Computed values

r2SCAN run on titanium substituting for aluminum at the Σ7 (321)[-111] symmetric tilt grain boundary in CsCl-type RuAl, optimal segregation site, A = 1.00 nm² per solute atom finished: shortest Ti-Ru distance from the solute = 2.53 Å, shortest Ti-Al distance from the solute = 2.86 Å, Bader charge of the Ti solute = 1.49 e, Voronoi volume of the Ti solute = 13.9 Å³